formula & case & functional & Bader charge of the reacting Cu atom at the transition state [e] & Bader charge of the reacting C atom at the transition state [e] & Bader charge of the reacting H atom at the transition state [e] \\
\hline
bare Cu(111) slab & reaction AlEt3 → C6H14Al* + H* (by C-H scission; AlEt3 = triethylaluminium) at a full inhibitor layer of aniline (bound by aniline → C6H6N* + ½ H2; 5.4 per nm²), less one molecule per cell,, 1.48 nm² cell & r2SCAN+rVV10 & 0.12 & -0.10 & -0.28 \\